Computed values

At the r2SCAN meta-GGA level, the (001) surface of CoNi2 in I41/amd (15.5 Å film) shows a density of states within about 0.2 eV of the Fermi energy of 0.906 states/eV per atom, a spin polarization near E$_F$ of -74.23 % and a maximum site-projected spin moment of 2.154 μB. At the r2SCAN meta-GGA level, Bi$_4$CuAu$_5$ in No. 79 shows a density of states within about 0.2 eV of the Fermi energy of 0.438 states/eV per atom, a shear modulus (VRH average) of 19.73 GPa, an E$_{Hill}$ of 54.45 GPa, a C$_{11}$ of 105.8 GPa, a C$_{12}$ of 62.44 GPa and a C$_{13}$ of 57.63 GPa. According to DFT (PBEsol), the (100) Ni$_2$CoMo surface in No. 139 (d$_{slab}$ = 3.5 Å) has a density of states within about 0.2 eV of the Fermi energy of 1.483 states/eV per atom. At the r2SCAN+D4 level, the (11-20) surface of Ga4BP4Sb in R3m (5.7 Å film) shows a density of states within about 0.2 eV of the Fermi energy of 0.116 states/eV per atom. At the WC level, the (101) RhIr$_2$ surface in No. 139 (d$_{slab}$ = 10.5 Å) shows a density of states within about 0.2 eV of the Fermi energy of 1.231 states/eV per atom. According to r2SCAN meta-GGA, MgCa$_2$Sr$_2$ in No. 139 has a density of states within about 0.2 eV of the Fermi energy of 1.030 states/eV per atom. According to HSE03, Hf$_4$C$_2$SiGe in No. 187 has a density of states within about 0.2 eV of the Fermi energy of 0.289 states/eV per atom. According to v2-sregTM, VRh5 in Cmmm has a density of states within about 0.2 eV of the Fermi energy of 0.778 states/eV per atom. According to DFT-LDA, Co$_2$AsTe$_2$ in No. 194 has a density of states within about 0.2 eV of the Fermi energy of 0.530 states/eV per atom. At the r2SCAN meta-GGA level, the (110) La$_5$CS$_4$ surface in No. 87 (d$_{slab}$ = 19.3 Å) shows a density of states within about 0.2 eV of the Fermi energy of 0.418 states/eV per atom. According to DFT (PBEsol), the (110) Cu$_3$Ag$_7$ surface in No. 123 (d$_{slab}$ = 6.0 Å) (remark: doubtful) has a density of states within about 0.2 eV of the Fermi energy of 0.252 states/eV per atom. At the optB86b-vdW+SOC level, Al$_2$PdMn in No. 123 shows a density of states within about 0.2 eV of the Fermi energy of 0.452 states/eV per atom, a maximum site-projected spin moment of 2.045 μB and a magnitude of the largest atomic orbital magnetic moment of 0.023 μB.